1. C8H6AgF6N4P in Fdd2: r²SCAN+rVV10 distance to the next valence band 0.00 eV
2. MgHfPdZn in F-43m: DFT (r2SCAN) mean Bader charge (Mg) 1.58 e, mean Bader charge (Hf) 1.44 e, mean Bader charge (Pd) -2.01 e, mean Bader charge (Zn) -1.02 e
3. In4Sn4Bi in I4/mmm: DFT (r2SCAN) energy of formation 0.13 eV per atom
4. C14 PrOs2: DFT (r2SCAN) nearest neighbours (Os–Os) 2.63 Å, nearest neighbours (Pr–Os) 3.14 Å
5. C15H16O2S2 in P-1: r²SCAN+rVV10 hole mass (at 4° from [1−10]) 3.1 m_e, hole mass (at 7° from [111]) 5.0 m_e, hole mass (at 21° from [11−1]) 14 m_e
6. TlCrS2 in P2_1/m: DFT (r2SCAN) mean Bader basin volume (Tl) 28.8 Å³, mean Bader basin volume (Cr) 9.7 Å³, mean Bader basin volume (S) 23.8 Å³
7. ZnNiF5 in C2/c: r²SCAN+U volume 11.6 Å³ per atom
8. PbInNpBr6 in P-31c: r²SCAN+U mean Bader basin volume (Pb) 25.7 Å³, mean Bader basin volume (In) 33.6 Å³, mean Bader basin volume (Np) 22.6 Å³, mean Bader basin volume (Br) 43.5 Å³
9. Fe2Pt3Cu in P4/mmm: DFT (r2SCAN) shear modulus 79.5 GPa, Young's modulus 212 GPa, Poisson ratio 0.33, density 15.3 g/cm³, hydrostatic bulk modulus 214 GPa, universal anisotropy index 0.76
10. Ba2AgO2Br in R-3m: r²SCAN+rVV10 energy above hull 27 meV/atom, cohesive energy 4.64 eV/atom, density 5.14 g/cm³
11. Cs2MnGaS4 in Fddd: r²SCAN+rVV10 mean Bader charge (Cs) 0.83 e, mean Bader charge (Mn) 1.22 e, mean Bader charge (Ga) 1.28 e, mean Bader charge (S) -1.04 e
12. Pd6AuZn3 in P2_1/m: DFT (r2SCAN) electrons per atom (filled shells, Pd 4d) 9.5, band centre from the Fermi level (filled shells, Pd 4d) -2.62 eV, electrons per atom (filled shells, Au 5d) 9.7, band centre from the Fermi level (filled shells, Au 5d) -3.98 eV, electrons per atom (filled shells, Zn 3d) 10, band centre from the Fermi level (filled shells, Zn 3d) -7.13 eV